We ran DFT (r2SCAN) on the (111) surface of UTcC2 (Pnma) (ending in C (out of UC) over U, Tc, C, Tc, U (out of UC) and 4 C) and found that its mean of the two principal surface stresses (tension positive) is 2.2 N/m.
We ran DFT (r2SCAN) on the (011) face of Ti3CN2 (Immm, #71) (terminated by a half-occupied layer of Ti over N, Ti and C) and found that its mean of the two principal surface stresses (tension positive) is -0.5 N/m.
We ran DFT (r2SCAN) on the (021) face of MoW5 (Cmmm, #65) (terminated by a half-occupied layer of Mo over W) and found that its mean of the two principal surface stresses (tension positive) is 3.4 N/m.
When the (31-3) face of Au4Sr3Sb2 (C2/m, #12) (terminated by Au4Sr3Sb2 over Au4Sr3Sb2) is calculated with r2SCAN+rVV10, the mean of the two principal surface stresses (tension positive) is 0.7 N/m.
When the (010) surface of La3Ni4Ge4 (Immm) (ending in La3Ni4Ge4 over La3Ni4Ge4) is calculated with DFT (r2SCAN), the mean of the two principal surface stresses (tension positive) is 1.3 N/m.
We ran DFT (r2SCAN) on the (01-12) surface of Ba2Mg17 (R-3m) (ending in half a plane of Mg over Ba) and found that its mean of the two principal surface stresses (tension positive) is 0.1 N/m.
When the (001) face of NaGe6As6 (C2/m, #12) (terminated by a half-occupied layer of Na over As) is calculated with DFT (r2SCAN), the mean of the two principal surface stresses (tension positive) is 0.0 N/m.
We ran DFT (r2SCAN) on the (110) face of perovskite-type Rh3LaB (terminated by a half-occupied layer of Rh over LaRhB) and found that its mean of the two principal surface stresses (tension positive) is 2.1 N/m.